{"formula": "ferroelectric orthorhombic (Pca2_1) HfO2 with 4.69% uncompensated oxygen vacancies (per O site)", "case": "uniform switching with interconversion of polar and spacer layers, Hf32O61 supercell, no external stress", "xc": "HSE06 on r²SCAN+rVV10 geometries", "calculated band gap (at the transition state) [eV]": 1.96}
{"formula": "monoclinic (P21/c) HfO2 with Si on 3.12% of the cation sites and Ti on 3.12% of the cation sites", "case": "stress-free, one quasi-random Hf30SiTiO64 cell", "xc": "HSE", "remark": "not checked against measurements", "calculated band gap (counting any defect levels) [eV]": 4.81}
{"formula": "a 5-layer stack of BN in Ab Ba Ab Ba Ab stacking", "case": "sites lettered from the bottom, anions in capitals", "xc": "HSE06 on r²SCAN+rVV10 geometries", "remark": "not checked against measurements", "calculated band gap [eV]": 5.58}
{"formula": "Ca-substituted polar orthorhombic Hf0.5Zr0.5O2 with Ca on 3.12% of cation sites and 1.56% of the O sites vacant to compensate it", "case": "coherent with the (001) plane of the polar phase at +1% biaxial strain, in its own most stable orientation, one SQS supercell (Zr16Hf15CaO63)", "xc": "r²SCAN+rVV10", "remark": "not checked against measurements", "calculated band gap (counting any defect levels) [eV]": 3.98}
{"formula": "non-polar orthorhombic (Pbcn) Hf0.5Zr0.5O2", "case": "clamped to the polar phase's (001) plane at -3% biaxial strain, in its own lowest orientation, one quasi-random Hf16Zr16O64 cell", "xc": "HSE06 on r²SCAN+rVV10 geometries", "remark": "not checked against measurements", "calculated band gap [eV]": 6.30}
{"formula": "zinc blende Al0.83Sc0.17N with O on 6.25% of the anion sites and compensating vacancies on 2.08% of the cation sites", "case": "stress-free, one quasi-random Al39Sc8N45O3 cell", "xc": "HSE06 on r²SCAN+rVV10 geometries", "remark": "this method missed its lab check", "calculated band gap (counting any defect levels) [eV]": 3.40}
{"formula": "polar Pca2₁ phase of Hf0.5Zr0.5O2 with 6.25 cat.% Ce", "case": "(001) film, 0% biaxial strain, one Hf15Zr15Ce2O64 SQS, lowest-barrier unconstrained switching path found, 32 f.u.", "xc": "HSE06 on r²SCAN+rVV10 geometries", "calculated band gap (at the transition state) [eV]": 4.07}
{"formula": "parallel bilayer of HfS2 on H-MoTe2 in AbA BcA stacking", "case": "stacking listed bottom to top, anions in uppercase, layers strained to a common in-plane lattice constant", "xc": "HSE06 on r²SCAN+rVV10 geometries", "remark": "not checked against measurements", "calculated band gap [eV]": 0.30}
{"formula": "wurtzite Al0.75Sc0.25N alloyed with Y at 8.33% of the cation sites", "case": "film orientation (0001), +2% biaxial strain, Al32Sc12Y4N48 simulation cell, one quasi-random structure", "xc": "HSE06 on r²SCAN+rVV10 geometries", "remark": "this method missed its lab check", "calculated band gap (counting any defect levels) [eV]": 4.14}
{"formula": "HfO2:Pb (6.25 cat%) in the monoclinic P21/c phase with compensating V_O on 3.12% of sites", "case": "stress-free, Hf30Pb2O62 SQS supercell, one configuration", "xc": "HSE", "remark": "not checked against measurements", "calculated band gap (counting any defect levels) [eV]": 4.10}
{"formula": "the 180° domain wall on (010) in polar orthorhombic (Pca21) Hf0.5Zr0.5O2", "case": "with the tetragonal pattern kept and the polar layers shifted by half a cell, cations ordered in planes that alternate along b", "xc": "r²SCAN+rVV10", "remark": "not checked against measurements", "calculated band gap (of a single domain, on the supercell's k-mesh) [eV]": 4.56, "calculated band gap (with the walls, on the supercell's k-mesh) [eV]": 4.34, "ΔE_v (relative to single domain) [eV]": 0.19, "CBM relative to the single-domain CBM [eV]": -0.03}
{"formula": "wurtzite AlN alloyed with Sc at 27.1% of the cation sites", "case": "stress-free, Al35Sc13N48 SQS supercell, one configuration", "xc": "HSE06 on r²SCAN+rVV10 geometries", "remark": "this method missed its lab check", "calculated band gap (counting any defect levels) [eV]": 4.80}
{"formula": "Ruddlesden-Popper Sr2TiO4", "case": "(001) film at +3% biaxial strain, space group Fmm2", "xc": "G0W0@PBEsol on r²SCAN+rVV10 geometries", "remark": "not checked against measurements; functionals give different space groups", "calculated band gap [eV]": 4.24}
{"formula": "rocksalt MgO with 2 Mg replaced by Be in a supercell of 16 formula units", "case": "disorder represented by one quasirandom cell (P1), (111) film with both in-plane strains at +2%", "xc": "HSE06 on r²SCAN+rVV10 geometries", "remark": "not checked against measurements", "calculated band gap [eV]": 6.07}
{"formula": "4-layer WSe2 slab with stacking order AbA BcB CaC AbA", "case": "stacking sequence read from the bottom up, capital letters denote anions", "xc": "HSE06 on r²SCAN+rVV10 geometries", "remark": "not checked against measurements", "calculated band gap [eV]": 1.68}
{"formula": "P21/c Hf0.5Zr0.5O2 with 6.25% of the cations replaced by Ca and 12.5% by Nb", "case": "stress-free, Hf13Zr13Nb4Ca2O64 SQS supercell, one configuration", "xc": "GGA-PBEsol", "remark": "not checked against measurements", "calculated band gap (counting any defect levels) [eV]": 3.05}
{"formula": "wurtzite AlN alloyed with Gd at 16.7% of the cation sites", "case": "(0001) film, +1% biaxial strain, one Al40Gd8N48 SQS, lowest-barrier unconstrained switching path found, 48 f.u.", "xc": "HSE06 on r²SCAN+rVV10 geometries", "remark": "4f levels left out", "calculated band gap (at the transition state) [eV]": 3.98}
{"formula": "rock salt GaN with Sc on 41.7% of the cation sites", "case": "stress-free, one quasi-random Ga28Sc20N48 cell", "xc": "HSE06 on r²SCAN+rVV10 geometries", "remark": "this method missed its lab check", "calculated band gap (counting any defect levels) [eV]": 2.73}
{"formula": "Al-substituted polar orthorhombic HfO2 with Al on 6.25% of cation sites and 1.56% of the O sites vacant to compensate it", "case": "coherent with the (001) plane of the polar phase at +2% biaxial strain, in its own most stable orientation, one SQS supercell (Hf30Al2O63)", "xc": "HSE06 on r²SCAN+rVV10 geometries", "remark": "not checked against measurements", "calculated band gap (counting any defect levels) [eV]": 5.33}
{"formula": "wurtzite Ga0.75Sc0.25N alloyed with In at 2.08% of the cation sites", "case": "no applied stress, one quasirandom Ga35Sc12InN48 supercell, single-domain homogeneous reversal by way of the h-BN-type structure", "xc": "HSE06 on r²SCAN+rVV10 geometries", "calculated band gap (at the transition state) [eV]": 2.75}
{"formula": "P42/nmc tetragonal HfO2 containing 6.25% titanium on the metal sites", "case": "coherent with the (001) plane of the polar phase at 0% biaxial strain, in its own most stable orientation, one SQS supercell (Hf30Ti2O64)", "xc": "DFT-LDA", "remark": "not checked against measurements; the tetragonal cell is distorted, and is tetragonal only on average", "calculated band gap (counting any defect levels) [eV]": 3.29}
{"formula": "wurtzite GaN with Dy on 25% of the cation sites", "case": "stress-free, one quasi-random Ga36Dy12N48 cell, uniform polarization reversal through the layered hexagonal structure", "xc": "HSE06 on r²SCAN+rVV10 geometries", "remark": "4f levels left out", "calculated band gap (at the transition state) [eV]": 2.17}
{"formula": "antipolar orthorhombic Pbca ZrO2 with a silicon cation fraction of 3.12%", "case": "stress-free, Zr31SiO64 SQS supercell, one configuration", "xc": "HSE06 on r²SCAN+rVV10 geometries", "remark": "not checked against measurements", "calculated band gap (counting any defect levels) [eV]": 5.19}
{"formula": "Hf0.5Zr0.5O2 (polar orthorhombic, No. 29) doped with Ta on 6.25% of cation sites and N on 3.12% of anion sites", "case": "σ = 0, one Hf15Zr15Ta2O62N2 SQS supercell, coherent polarization reversal with polar/spacer layer exchange", "xc": "HSE06 on r²SCAN+rVV10 geometries", "remark": "another path to the same state is lower", "calculated band gap (at the transition state) [eV]": 5.17}